DFT results

[r²SCAN ΔSCF on r²SCAN+rVV10 geometries] hydroxylated monoclinic HfO2(-111) surface (2.3 terminal OH/nm², 2.3 bridging OH/nm²), O atom (bonded to C, and to 2 Hf of the surface) of intact adsorbed Cr(CO)6, coverage 0.76 × 10¹⁴ cm⁻² (remark: its lab check passed, but had no case like this; a bond of the surface opens; less sure, as electrons probably drifted into a level that the hole pulls down): EB(O 1s) (adsorbate-free surface E_vac = 0, calibrated to one experimental line) = 536.78 eV, O 1s CLS relative to the substrate component = 1.58 eV, relaxation contribution to the O 1s chemical shift with respect to the substrate peak = 0.52 eV